| formula | system | theory | remark | initial-state part of the Ti 2p3/2 shift (relative to Ti bonded to 4 F in gaseous TiF4) [eV] |
|---|---|---|---|---|
| anatase TiO₂(001) hydroxylated to 4.7 terminal OH groups/nm² | Ti atom (in F3Ti; bonded to 3 F, and to 2 O of the surface) of the adsorbed product of the step O-H* + TiF4 → O-TiF3* + HF, 0.78 nm⁻² coverage | r²SCAN ΔSCF on r²SCAN+rVV10 geometries | not checked against measurements; the real surface's full reconstruction is left out; the product may have lower forms; less sure for a transition metal in a compound | -0.94 |